DFT results

1. In₆Y in No. 125: r²SCAN average DOS within approximately ±0.4 eV of the Fermi level 0.250 states/eV per atom
2. TaLa₂NaO₆ in No. 146: HSE calculated largest Eg near the Fermi energy 5.905 eV, calculated energy gap between occupied and unoccupied states 5.905 eV
3. Ba4Zn3 in R-3m, neutral Ba vacancy (7-fold site), 28-atom cell, Zn-rich: r²SCAN formation enthalpy 1.35 eV
4. B19′ PdTi(0 1 0) surface, slab thickness = 6.8 Å: r²SCAN vacuum work function 4.14 eV